DFT results

HSEsol predicts that Co<sub>3</sub>PtNi<sub>2</sub> (P3m1) has a volume of 12 Å³ per atom.